Calculated properties

A surface Hf atom (bonded to 4 O, and to 3 F of the adsorbate; 0.8 Å below the adsorbate-free surface's top heavy atom) beside reacted MoF6 (split into F4Mo (on Hf and O) and 2 × F (on Hf)) on bare, unpassivated (001) surface of the monoclinic polymorph of HfO<sub>2</sub> (at a coverage of 0.95/nm²) was studied in r2SCAN on r2SCAN+rVV10 geometries (remark: the surface is metastable, as it has a lower form; other products may be lower), where its ground-state q<sub>Bader</sub>(Hf) equals 2.67 e and its Bader charge of Hf with the core hole (hole charge included) equals 2.85 e.